DFT results

When a Ru-on-Pb substitution in pyrite-type plumbic oxide (space group Pa-3) (site fraction 1/8) is calculated with PBEsol+DMFT, the max. long-lived d moment (PM state) is 2.012 μB and the largest instantaneous d-shell magnetic moment is 2.382 μB.
When a (11-20)-oriented V2TiHfN4 surface (space group R3m) (4.5 Å slab) is calculated with PBEsol+DMFT, the max. long-lived d moment (PM state) is 0.345 μB, the largest instantaneous d-shell magnetic moment is 1.779 μB and the m*/m_band is 1.259.